crystal & space group & theory & remark & result \\
\hline
B$_2$O$_6$Tl$_3$Y & P-3m1, no. 164 & r²SCAN & - & E$_{hull}$ 43 meV atom⁻¹; cohesive energy per atom 5.53 eV atom⁻¹; ρ$_{calc}$ 7.14 g/cm3; formation energy with SOC -2.171 eV atom⁻¹ \\
In$_3$Ti$_4$Zr & P4/mmm, no. 123 & r²SCAN & - & ρλ figure of merit along the worst transport axis 82.5 ×10⁻¹⁶ Ω m² \\
N$_7$Sr$_5$W$_2$ & P-1, no. 2 & r²SCAN & - & mean Bader charge on strontium atoms 1.50 e; mean Bader charge on tungsten atoms 2.10 e; mean Bader charge on nitrogen atoms -1.67 e \\
AgFe$_2$Pt$_3$ & P4/mmm, no. 123 & r²SCAN & metallic, and in good metals electrons carry most of the heat & B/G 3.12; longitudinal speed of sound 4.24 km s⁻¹; shear wave velocity 2.01 km s⁻¹; mean acoustic wave velocity 2.26 km s⁻¹; Θ$_D$ 275 K; glass limit of κ$_{lat}$ 0.77 W m⁻¹ K⁻¹ \\